DFT results

Within MACE-MPA-0 (machine-learned potential), NaBiTi2O6 (space group C2/m) is found to have an enthalpy of formation of -2.57 eV per atom. As measured, SiC (cubic, F-43m) has a smallest direct gap of 6.0 eV (300 K). 6H-SiC (space group P63mc) (started as P63mc) was studied in RS-DDH, where its calculated minimum direct band gap equals 4.226 eV. MgSc2SiN4 (space group I-42m, no. 121) was studied in SevenNet-0 (machine-learned potential), where its shear modulus (VRH average) equals 57.98 GPa, its Young's modulus (Voigt–Reuss–Hill average) equals 154.6 GPa, its elastic stiffness c11 equals 210.4 GPa, its elastic stiffness c12 equals 117.6 GPa, its elastic stiffness c13 equals 134.6 GPa and its elastic stiffness c33 equals 196.7 GPa. MgAs4O8 (space group P-1, no. 2) was studied in r2SCAN (remark: doubtful), where its directional harmonic mean hole mass ⟨1/m_h*⟩⁻¹ equals 1.523 m_0. Within r2SCAN, CaBi2TiO6 (space group R3, no. 146) (at 8 GPa) is found to have a median optical excitation energy of 6.371 eV. Pb4CdS2Se3 (space group R-3m, no. 166) (on the lattice of Pb4MgS2Se3) was studied in r2SCAN (remark: doubtful), where its electron band mass equals 0.24 m_0. Within rMS-RPBEl, Sr3Mg4La (space group P4/mmm, no. 123) (on the lattice of Ba3Mg4La) is found to have a density of electronic states g(E) within roughly 0.2 eV on either side of the Fermi level of 1.091 states/eV per atom. BaSr2Li4 (space group Immm, no. 71) was studied in PET-OMat-S (machine-learned potential), where its V/N equals 38.2 Å³ per atom.